DFT results

The point defect Bi_Te (site 6 of 7) in Mo₃VSeTe₇ (space group P3m1) (substituted fraction x = 1/21) was studied in r²SCAN+rVV10, where its net spin magnetic moment per cell equals 4 μB and its max. atomic spin moment m_s equals 1.525 μB. intermetallic FePd₄Co₃Pt (space group Cm) was studied in DFT-PBEsol, where its average volume per atom equals 13.1 Å^3/atom. Within DFT-PBEsol, the (100) surface of intermetallic Ti₂ZnAl₃ (space group Cmmm) (3.8-Å-thick slab) is found to have a work function φ of 4.13 eV. Within HISS, the (100) surface of ordered In₀.₄Al₀.₆N (space group C2) (14.6-Å-thick slab) is found to have a conduction band minimum below the vacuum level of 2.71 eV. Within DFT-PBEsol, lanthanum gold arsenide (LaAu₃As₂) (space group P1̄) is found to have an average volume per atom of 20.8 Å^3/atom. Within DFT-PBEsol, a (010) film of Sc3As2S (about 8 Å thick, with Ga for the outermost Sc) is found to have a near-Fermi-level density of states (DOS, window half-width ≈ 0.2 eV) of 0.291 states/eV per atom. The neutral point defect Cᵢ in Hf₄ZrCN₄ (space group I4mm) (50 atoms/cell) was studied in DFT-r2SCAN, where its largest displacement of a host atom equals 1.441 Å. The point defect Re_Mn in intermetallic Y₃Mn₂Ni₇ (space group C2/m) (substituted fraction x = 1/6) was studied in DFT-PBEsol, where its near-Fermi-level density of states (DOS, window half-width ≈ 0.4 eV) equals 0.915 states/eV per atom, its spin polarisation near the Fermi level equals -10.40 %, its net spin magnetic moment per cell equals 15.75 μB and its max. atomic spin moment m_s equals 2.786 μB. Ag2Ga2S3Te (space group C2) was studied in DFT-HSE06, where its theoretical width of the largest electronic gap close to E_F equals 1.948 eV and its theoretical HOMO-LUMO gap equals 1.948 eV. Within DFT-PBEsol, the (100) surface of CrAsTe (space group Pca21) (12.6 Å film) is found to have a net magnetic moment μ of 1.00 μ_B/atom. Within DFT-HSE06, the (112̄0) surface of ordered ScSe₀.₅S₀.₅ (space group P6₃/mmc) (3.7-Å-thick slab) is found to have a theoretical VBM–CBM gap of 0.00 eV. Within DFT-HSE06, the neutral point defect Kᵢ in KTiPSe₅ (space group P1̄) (32 atoms/cell) is found to have a theoretical HOMO-LUMO gap of 1.354 eV.